compound	space group	system	functional	remark	result	experiment
GaBAsSb(112̄0) surface	R3m	5.8-Å-thick slab	PBEsol	-	work function 4.98 eV	-
Zr₂Au	I4/mmm	Pt_Au defect, site fraction 1/9	PBE	-	lattice constant a 3.308 Å; lattice parameter c 11.60 Å; average of the 12 shortest interatomic distances from the doping site 3.087 Å; ΔV/V (per-atom volumes) -0.599 %	-
K₂TaNbO₆	C2	N_O defect (site 1 of 5), site fraction 1/18	PBEsol	-	lattice constant a 8.037 Å; b-axis lattice constant 7.999 Å; lattice parameter c 3.995 Å; average of the 2 shortest interatomic distances from the doping site 2.022 Å; ΔV/V (per-atom volumes) 0.884 %	-
dhcp Co	P63/mmc	(0001) surface, 13.9 Å film	r²SCAN	doubtful: it includes the strain energy of another functional's geometry	γ_surf 2.28 J/m²	Co (Fm-3m): mean surface energy = 1.95 J/m² (solid-vapour, near melting point)
KFe₂As₂(101) surface	I4/mmm	3.6-Å-thick slab	AM05	-	net magnetization 0.87 Bohr magnetons per atom	-
4H-Au(0001) surface	P6₃/mmc	16.8-Å-thick slab	MACE-MPA-0 (machine-learned potential)	-	γ_surf 0.66 J/m²	Au (Fm-3m): mean surface energy = 1.41 J/m² (near melting point)
PbBi	P4/mmm	-	PBE	-	lattice constant a 3.533 Å; lattice parameter c 5.172 Å; calculated density 10.70 g/cm3; average nearest-neighbour interatomic distance 3.533 Å; smallest interatomic separation 3.533 Å	-
VSi₂	-	(0001)-oriented film, ~10 Å thick, outermost V replaced by Nb	LDA	doubtful	electronic density of states near the Fermi level (within about 0.2 eV) 0.730 states/eV per atom	-
BiSb₃Te₆	Pm	two-dimensional (2D) nanosheet, 1-layer	PBE+D3(BJ)	-	cleavage energy 0.48 J/m²	-
WMo3Se2Te6	P-6m2	P substituting for Se, 1 in 6	vdW-DF-cx	doubtful: it includes the strain energy of another functional's geometry	substitution energy 0.91 eV	-
CrB-type SrSi(001) surface	-	8.1-Å-thick slab	PBEsol	-	electronic density of states near the Fermi level (within about 0.2 eV) 0.640 states/eV per atom	-
Na₂Se₃	Cmc2₁	-	PET-OMat-S+D3(BJ) (machine-learned potential)	-	ΔH_f -0.69 eV per atom	-
HfPdBi(110) surface	I4mm	7.2-Å-thick slab	PBE	-	calculated band gap E_g 0.00 eV	-
AuCuSn₂(112̄0) surface	P312	7.3-Å-thick slab	LDA	-	work function 4.47 eV	-
Cd₃WN₄	Pmn2₁	-	LDA	doubtful	direction-averaged hole mass m_h (harmonic mean) 1.303 m0	-
Ni3O4	I41/amd	-	LDA	doubtful	electronic density of states near the Fermi level (within about 0.4 eV) 0.572 states/eV per atom; near-E_F spin polarization -39.61 %; largest local magnetic moment (spin contribution) 0.754 Bohr magnetons	-